Calculated properties

Within PBE+D3(BJ), a free-standing 2D crystal of O5TaV (#11) (2-layer slab) is found to have a cleavage energy of 0.42 J/m². Within DFT (PBEsol), the point defect Al_Cd in CdHgSe2 (#156) (sublattice concentration 1/9) is found to have a lattice constant a of 4.344 Å, a lattice constant c of 6.989 Å, a mean distance from the doped site to its 4 nearest neighbours of 2.447 Å and a change in volume per atom of -0.424 %. the AlBNP(11-20) surface (#160) (7.9 Å thick layer) was studied in HSE06@PBE, where its calculated band gap equals 1.76 eV. A free-standing 2D crystal of B2NP was studied in r2SCAN meta-GGA (remark: doubtful: the cell and its end members may not have kept one structure), where its energy of mixing from BN and BP as such sheets equals 435.6 meV/atom. The point defect N_C in C2NbTa (#166) (sublattice concentration 1/14) was studied in r2SCAN+rVV10, where its density of states within about 0.4 eV of the Fermi level equals 0.314 states/eV per atom. Within DFT (PBEsol), HfSn2 (P6222) is found to have a density of states within about 0.2 eV of the Fermi level of 0.409 states/eV per atom. Within DFT (PBEsol), the MgNi(110) surface (#221) (10.6 Å thick layer) is found to have a work function of 4.09 eV. The neutral point defect V_Sn in a sheet of OSn (36-atom supercell) was studied in PW91, where its calculated widest gap near the Fermi level equals 2.855 eV and its calculated gap between filled and empty levels equals 0.000 eV. A free-standing 2D crystal of SeTeW (#164) (1 layer thick) was studied in PBE+D3(BJ), where its cleavage energy equals 0.61 J/m². Within DFT (PBEsol), AsB12P (#160) is found to have a mean electronic relative permittivity of 7.670, a long-wavelength refractive index (mean over directions) of 2.769 and a birefringence (extraordinary less ordinary index) of 0.021. Within DFT (PBEsol), the (100) surface of VS2 (P42/mnm) (14.2 Å film) is found to have a work function of 5.77 eV. Within HSE06@PBE, a sheet of MoSeTe (P-3m1) (2 layers) is found to have a calculated band gap of 1.04 eV. the CdPbSSe(11-20) surface (#160) (8.0 Å thick layer) was studied in DFT (PBEsol), where its calculated band gap equals 1.54 eV. N substituting for O in alpha-quartz SiO2 (P3221) (1 in 18) was studied in mBJ, where its net spin moment of the cell equals 1 μB and its largest spin moment on one atom equals 0.608 μB. Experiment gives Si2Zr (Cmcm) a work function of 3.9 eV (approximate mid-value of reported values). the C49 Si2Zr(001) surface (7.3 Å thick layer) was studied in DFT (PBEsol), where its work function equals 4.33 eV. Within vdW-DF-C09, a neutral H interstitial in TaMoN2 (P3m1) (32-atom cell, from the pure elements) (remark: doubtful: it includes the strain energy of another functional's geometry) is found to have a defect formation energy of 1.34 eV. Within r2SCAN meta-GGA, the gamma-NOTa(001) surface (19.2 Å thick layer) is found to have an electron affinity of 4.27 eV. Within r2SCAN meta-GGA, Fe2CoNiB4 (Pm) (remark: doubtful) is found to have a density of states within about 0.4 eV of the Fermi level of 0.456 states/eV per atom, a spin polarisation near the Fermi level of -13.20 % and a largest spin moment on one atom of 1.748 μB. Within DFT (PBE), the point defect N_O (4-fold site) in fergusonite NbO4Y (#15) (6.25% N substitution) is found to have a net spin moment of the cell of 1 μB. A free-standing 2D crystal of Ga3SeTe2 (#12) (2-layer slab) was studied in HSE06@PBE, where its electron affinity equals 3.50 eV. the Pb6S3SeTe2(100) surface (#12) (19.8 Å thick layer) was studied in r2SCAN meta-GGA, where its ionization potential equals 4.72 eV. The point defect P_Se in rock-salt CaSe (#225) (sublattice concentration 1/16) was studied in DFT (PBE), where its lattice constant a equals 5.958 Å, its mean distance from the doped site to its 6 nearest neighbours equals 2.939 Å and its change in volume per atom equals -0.298 %. the Li2Mg(100) surface (#63) (4.9 Å thick layer) was studied in DFT (PBEsol), where its density of states within about 0.4 eV of the Fermi level equals 0.573 states/eV per atom. the B31 MnP(100) surface (7.8 Å thick layer) was studied in DFT (PBE), where its mean distance to the nearest neighbour equals 2.294 Å, its distance between the film's outermost nuclei equals 7.218 Å and its shortest distance between two atoms equals 2.287 Å.